{"formula": "bare copper(111)", "case": "reaction [C4H9S]* + Si(OH)(OtBu)3 → OH* + [C4H9S]Si(OtBu)3 (Si(OH)(OtBu)3 = tris(tert-butoxy)(hydroxy)silane) at a full inhibitor layer of butanethiol (bound by BuSH → C4H9S* + ½ H2; 6.1 per nm²), 1.48 nm² cell, gas at 10 Pa", "xc": "transition-state theory on optB88-vdW//r²SCAN+rVV10", "remark": "not checked against measurements; a surface atom is drawn up, over an unknown barrier; an inhibitor lifts off the surface, over an unknown barrier; from a constrained structure, not a true saddle; the final products' energy is unknown; with estimated vibrations", "lg(r_net / s⁻¹) per site, competing pathways excluded, T = 150 °C": -43.3, "lg(r_net / s⁻¹) per site, competing pathways excluded, T = 250 °C": -35.3, "lg(r_net / s⁻¹) per site, competing pathways excluded, T = 350 °C": -29.9}
{"formula": "bare platinum(111)", "case": "tricarbonyl(trimethylenemethane)ruthenium adsorbed on a full inhibitor layer of acetic acid (bound by AcOH → C2H3O2* + ½ H2; 7.2 per nm²), 1.67 nm² cell", "xc": "rev-vdW-DF2//r²SCAN+rVV10", "remark": "not checked against measurements", "non-dissociative adsorption energy (negative if bound) [eV]": -0.28}
{"formula": "bare Ru(0001)", "case": "reaction NiCp2 → C10H9Ni* + H* (by C-H scission; NiCp2 = bis(cyclopentadienyl)nickel) at a full inhibitor layer of aniline (bound by aniline → C6H6N* + ½ H2; 1.9 per nm²), less one molecule per cell,, 1.57 nm² cell", "xc": "r²SCAN+rVV10", "remark": "not checked against measurements", "ΔE_rxn (separated reactants → adsorbed products) [eV]": -3.61}
{"formula": "methylated a-SiO2 (SiOCH model) with 2.8 Si-CH3 and 1.4 OH per nm²", "case": "reaction O-H* + Mn(iPr-amd)2 → O-Mn(iPr-amd)* + HiPr-amd (Mn(iPr-amd)2 = bis(N,N'-diisopropylacetamidinato)manganese) at a full inhibitor layer of (dimethylamino)trimethylsilane (bound by SiMe3(NMe2) + H* → SiC3H9* + C2H7N; 0.7 per nm²), 1.45 nm² cell, gas at 10 Pa", "xc": "transition-state theory on HSE06-D3(BJ)//r²SCAN+rVV10", "remark": "not checked against measurements; one patch of a glass that a learned potential made; the slab may have a lower form; with estimated vibrations", "Arrhenius activation energy of the gaseous product's desorption step, 250 °C [eV]": 1.72, "log10 of the first-order rate constant for desorption of the gaseous product in s⁻¹ at 250 °C": 3.2}
{"formula": "amorphous Al2O3 with 7.2 OH per 100 Å² of surface", "case": "reaction O-H* + MoCl5 → O-MoCl4* + HCl at a full inhibitor layer of benzoic acid (bound by PhCOOH + OH* → C7H5O2* + H2O; 4.5 per nm²), 1.11 nm² cell", "xc": "optB88-vdW//r²SCAN+rVV10", "remark": "not checked against measurements; from a constrained structure, not a true saddle; one patch of a glass that a learned potential made; the slab has a lower form", "apparent activation energy relative to the separated reactants [eV]": 4.14, "barrier height measured from the adsorbed state [eV]": 4.82, "TS energy on the inhibited surface relative to that on the uninhibited surface, each at its best site [eV]": 5.37}
{"formula": "bare tungsten(110)", "case": "reaction ZrCp(NMe2)3 → Zr(C5H5)(NMe2)2* + NMe2* (ZrCp(NMe2)3 = (cyclopentadienyl)tris(dimethylamido)zirconium) at a full inhibitor layer of butanethiol (bound by BuSH → C4H9S* + ½ H2; 6.1 per nm²), 1.48 nm² cell, gas at 10 Pa", "xc": "transition-state theory on rev-vdW-DF2//r²SCAN+rVV10", "remark": "not checked against measurements; a surface atom is drawn up, over an unknown barrier; from a constrained structure, not a true saddle; the final products' energy is unknown; with estimated vibrations", "lg(r_net / s⁻¹) per site, competing pathways excluded, T = 150 °C": -121.4, "lg(r_net / s⁻¹) per site, competing pathways excluded, T = 250 °C": -99.4, "lg(r_net / s⁻¹) per site, competing pathways excluded, T = 350 °C": -84.5}
{"formula": "amorphous Ta2O5 with 4.7 OH per 100 Å² of surface", "case": "(1,3-cyclohexadiene)(p-cymene)ruthenium adsorbed, 1.27 nm² cell", "xc": "r²SCAN+rVV10", "remark": "one patch of a glass that a learned potential made; the slab has a lower form", "dipole moment change per cell upon adsorption (positive end outward = positive) [e Å]": 0.01, "zero-point energy correction to the adsorption energy [eV]": 0.06, "entropy change upon adsorption within the harmonic approximation, T = 250 °C, p = 1 bar [J/(mol K)]": -214}
{"formula": "Cu2O(100) bearing 5.6 bridging OH per nm², as a model of copper's native oxide, with the product of WF6 reacting at O-H* to give O-WF5* and HF", "case": "reaction WF5* + H2 → WHF4* + HF, 1.43 nm² cell", "xc": "rev-vdW-DF2//r²SCAN+rVV10", "remark": "not checked against measurements", "reaction energy from the separated reactants to the separated products [eV]": 1.63}
{"formula": "amorphous HfO2 with 6.7 OH per 100 Å² of surface", "case": "reaction O-H* + LaCp3 → O-La(C5H5)2* + CpH (LaCp3 = tris(cyclopentadienyl)lanthanum) at a full inhibitor layer of (dimethylamino)trimethylsilane (bound by SiMe3(NMe2) + H* → SiC3H9* + C2H7N; 2.5 per nm²), less one molecule per cell,, 1.19 nm² cell, gas at 10 Pa", "xc": "transition-state theory on HSE06-D3(BJ)//r²SCAN+rVV10", "remark": "not checked against measurements; one patch of a glass that a learned potential made; with estimated vibrations", "lg(r_net / s⁻¹) per site, competing pathways excluded, T = 150 °C": -1.1, "lg(r_net / s⁻¹) per site, competing pathways excluded, T = 250 °C": 0.5, "lg(r_net / s⁻¹) per site, competing pathways excluded, T = 350 °C": 0.1}
{"formula": "H-terminated Si0.5Ge0.5(100)-(2×1) (one H per dimer atom)", "case": "reaction PH2(tBu) → PH(tBu)* + H* (PH2(tBu) = (tert-butyl)phosphine), 1.22 nm² cell", "xc": "optB88-vdW//r²SCAN+rVV10", "remark": "r2SCAN+rVV10 missed its lab check on barriers; one random arrangement of the alloy", "barrier height measured from the adsorbed state [eV]": 0.84, "apparent activation energy relative to the separated reactants [eV]": 0.37}
{"formula": "clean (100)-oriented TiN surface", "case": "reaction [C5H7O2]* + TiCl4 → Cl* + [C5H7O2]TiCl3* at a full inhibitor layer of acetylacetone (enol) (bound by Hacac → C5H7O2* + ½ H2; 3.4 per nm²), less one molecule per cell,, 1.78 nm² cell, gas at 10 Pa", "xc": "transition-state theory on optB88-vdW//r²SCAN+rVV10", "remark": "not checked against measurements; from a constrained structure, not a true saddle; the adsorbed precursor is ionized, so this holds only at about one per cell; the top may be a constrained point on the way into the layer; with estimated vibrations", "log10 of the rate constant from the adsorbed state in s⁻¹ at 250 °C": 6.8}
{"formula": "Cu2O(100) with 5.6 bridging OH per nm² (a model of copper's native oxide) versus amorphous Si3N4 with 4.3 NH2 and 4.3 NH per nm²", "case": "initial uptake of bis(acetylacetonato)dioxomolybdenum with no inhibitor, precursor at 10 Pa", "xc": "transition-state theory on optB88-vdW//r²SCAN+rVV10 (no better than guessing on published processes)", "remark": "r2SCAN+rVV10 missed its lab check on sticking probabilities; first steps on ideal surfaces, not a film's selectivity; one patch of a glass that a learned potential made; the slab has a lower form; this approach missed its lab check on selectivity; uptake on Si3N4 may be too low; uptake on oxidised Cu may be too high", "decades of uptake selectivity, oxidised Cu over Si3N4, at 150 °C": 0.1, "decades of uptake selectivity, oxidised Cu over Si3N4, at 250 °C": 0.7, "decades of uptake selectivity, oxidised Cu over Si3N4, at 350 °C": 0.9}
{"formula": "bare molybdenum(110)", "case": "reaction [C3H4F3S]* + MoCl5 → Cl* + [C3H4F3S]MoCl4 at a full inhibitor layer of CF3C2H4SH (bound by CF3C2H4SH → C3H4SF3* + ½ H2; 5.9 per nm²), 1.54 nm² cell", "xc": "rev-vdW-DF2//r²SCAN+rVV10", "remark": "not checked against measurements; a structure isn't fully relaxed; the top may be a constrained point on the way into the layer", "apparent activation energy relative to the separated reactants [eV]": 4.95}
{"formula": "bare Ir(111)", "case": "reaction Ru(EtCp)2 → Ru(EtCp)* + EtCp* (Ru(EtCp)2 = bis(ethylcyclopentadienyl)ruthenium) at a full inhibitor layer of (dimethylamino)trimethylsilane (bound by SiMe3(NMe2) → SiC5H14N* + ½ H2; 1.9 per nm²), 1.59 nm² cell, gas at 10 Pa", "xc": "transition-state theory on r²SCAN+rVV10", "remark": "not checked against measurements; a higher saddle may lie on the way; from a constrained structure, not a true saddle; the inhibitors move aside, over an unknown barrier; the product can fall back, so it assumes a further step that takes 1 s; the top may be a constrained point on the way into the layer; with estimated vibrations", "lg(r_net / s⁻¹) per site, competing pathways excluded, T = 150 °C": -32.2, "lg(r_net / s⁻¹) per site, competing pathways excluded, T = 250 °C": -28.9, "lg(r_net / s⁻¹) per site, competing pathways excluded, T = 350 °C": -26.6}
{"formula": "wurtzite CoO(0001) with 5.7 bridging OH per nm² (a model of cobalt's native oxide)", "case": "tetrakis(dimethylamido)hafnium adsorbed on a full inhibitor layer of (dimethylamino)trimethylsilane (bound by SiMe3(NMe2) + H* → SiC3H9* + C2H7N; 2.8 per nm²), less one molecule per cell,, 1.40 nm² cell", "xc": "r²SCAN+rVV10", "minimum N(molecule)–H(surface) distance [Å]": 2.09, "minimum Hf(molecule)–O(surface) distance [Å]": 2.19, "z-position of the precursor Hf relative to the top heavy atom of the undisturbed layer [Å]": 0.2, "net QTAIM (Bader) charge of the adsorbed species [e]": -0.05}
{"formula": "amorphous-like RuO2 layer on Ru(0001) with 3.8 surface OH per nm² (modelling Ru's native oxide)", "case": "MoCl5 adsorbed on a full inhibitor layer of butanethiol (bound by BuSH + OH* → C4H9S* + H2O; 3.8 per nm²), less one molecule per cell,, 1.57 nm² cell", "xc": "rev-vdW-DF2//r²SCAN+rVV10", "remark": "not checked against measurements; it binds more strongly between the inhibitors; its electronic state is in doubt; one patch of a glass that a learned potential made; the adsorbed precursor is ionized, so this holds only at about one per cell; the reference layer relaxed to a lower form", "non-dissociative adsorption energy (negative if bound) [eV]": -1.00}
{"formula": "amorphous MoO3 with 4.1 × 10¹⁴ OH/cm² (model of Mo native oxide)", "case": "reaction O-[C4H12NSi]* + MoO2Cl2 → O-MoO2Cl* + [C4H12NSi]Cl at a full inhibitor layer of bis(dimethylamino)dimethylsilane (bound by SiMe2(NMe2)2 + H* → SiC4H12N* + C2H7N; 2.0 per nm²), less one molecule per cell,, 1.46 nm² cell, gas at 10 Pa", "xc": "transition-state theory on rev-vdW-DF2//r²SCAN+rVV10", "remark": "not checked against measurements; one patch of a glass that a learned potential made; with estimated vibrations", "lg(r_net / s⁻¹) per site, competing pathways excluded, T = 250 °C": -9.0, "lg(r_net / s⁻¹) per site, competing pathways excluded, T = 400 °C": -7.1, "lg(r_net / s⁻¹) per site, competing pathways excluded, T = 550 °C": -5.9}
{"formula": "hexagonal La2O3(0001) surface with a hydroxyl density of 10.0 OH/nm²", "case": "reaction MoO2Cl2 → MoO2Cl* + Cl* at a full inhibitor layer of butanethiol (bound by BuSH + OH* → C4H9S* + H2O; 5.8 per nm²), 1.20 nm² cell", "xc": "optB88-vdW//r²SCAN+rVV10", "remark": "not checked against measurements; includes a rearrangement of the surface; other bonds change too; the slab has a lower form; the surface has many forms, and lower ones may exist", "ΔE_rxn (separated reactants → adsorbed products) [eV]": 0.96}
{"formula": "bare (001) face of TiSi2 in the C54 structure (Strukturbericht notation)", "case": "H2O adsorbed on a full inhibitor layer of butanethiol (bound by BuSH → C4H9S* + H*; 5.1 per nm²), 1.57 nm² cell", "xc": "r²SCAN+rVV10", "remark": "the slab has a lower form", "dipole moment change per cell upon adsorption (positive end outward = positive) [e Å]": -0.17, "ΔΦ_ads [eV]": 0.19, "zero-point energy correction to the adsorption energy [eV]": 0.07, "entropy change upon adsorption within the harmonic approximation, T = 250 °C, p = 1 bar [J/(mol K)]": -126}